Computed values

When a (100)-oriented ordered PbSe0.6Te0.4 surface in C2/m (12.7 Å film) is calculated with DFT (PBE), the E_vac − E_VBM is 4.78 eV. We ran DFT (PBEsol) on TiGeO4 in Cmmm and found that its cell length a is 6.403 Å, its cell parameter along the b axis is 6.429 Å, its cell parameter along the c axis is 2.894 Å, its ρ_calc is 5.144 g/cc, its mean distance to the closest neighbouring atom is 1.912 Å and its closest atom–atom distance is 1.898 Å. When the (11-20) surface of hafnium tungsten carbide HfWC in P3m1 (6.2 Å film) is calculated with DFT (PBEsol), the work function Φ is 3.51 eV. We ran PBE+D3(BJ) on an ultrathin sheet of WSSe in R3m (3 layers) and found that its cleavage energy Ecl is 0.65 J m-2. When a neutral aluminum antisite on the nickel site in NiCuAl intermetallic in P3m1 (27-atom cell, from the pure elements) is calculated with r2SCAN meta-GGA (remark: doubtful: it includes the strain energy of another functional's geometry), the ΔEf is -0.70 eV. When undoped La2Ti2O7 (monoclinic perovskite, P21) is measured, the band gap is 3.8 eV. When a neutral interstitial lithium atom in pyrochlore La2Ti2O7 (44-atom cell) is calculated with r2SCAN meta-GGA, the computed widest DOS gap near the Fermi level EF is 3.404 eV and the computed HOMO-LUMO energy gap ΔEHL is 0.000 eV. We ran PET-OMAD-S (machine-learned potential) on LuOs2Si2 in I4/mmm and found that its volume per atom is 16.1 Å3/atom. When the hafnium niobium carbide Hf5NbC6 in C2/m is calculated with BLYP, the mean density of states in a window of roughly ±0.4 eV centred on EF is 0.188 states/eV per atom.